Simulation summary

Formula	Symmetry	System	Method	Remark	Result
Nb₄Ti₄Si₅Ge₃	Pm, #6	+1.5% strain applied along the [100] axis	revTPSS	-	mean density of states in a window of roughly ±0.4 eV centred on EF 0.537 states/eV per atom
MnTe2	Fd-3m	-	GGA-PBE	-	mean density of states in a window of roughly ±0.4 eV centred on EF 0.517 states/eV per atom; spin polarization ratio near the Fermi energy 7.58 %; Hill shear modulus 12.62 GPa; E_Hill 32.43 GPa; elastic tensor component C11 39.84 GPa; elastic tensor component C12 17.71 GPa
TaGeSi	Pmc2₁, #26	in the MoGeSi lattice	GGA-PBEsol	-	mean density of states in a window of roughly ±0.4 eV centred on EF 0.437 states/eV per atom
Ga₄Na₉	Cmcm, #63	pressurized to 3 GPa	DFT-LDA	doubtful	mean density of states in a window of roughly ±0.4 eV centred on EF 0.375 states/eV per atom